DFT results

[HSE06+D3] tetragonal GaPSe4 in P-42c, at 0.5 GPa: a-axis length = 6.068 angstrom, lattice constant c = 9.020 angstrom, crystallographic density Dx = 4.166 g/cc, nearest-neighbor distance averaged over all atoms = 2.249 angstrom, shortest Se–X distance (X in the first shell) = 2.218 angstrom, longest Se–neighbour distance in the first coordination sphere = 2.404 angstrom